DFT results

Formula	Symmetry	System	Functional	Remark	Mean electron effective mass [m_e]
orthorhombic Ba₂CaAs₂	Cmc2₁	+1.2% biaxial strain in the (001) plane	PBE+D3	-	0.36
orthorhombic Ga₆NP₅	C222	-	mBJ	doubtful	0.20
orthorhombic MoW₃S₈	Imm2	-3% biaxial strain in the (010) plane	GFN1-xTB (tight binding)	doubtful	0.90
Cd5S4Se	R3m	+0.8% biaxial strain in the (10-10) plane	PBE+D3	-	0.10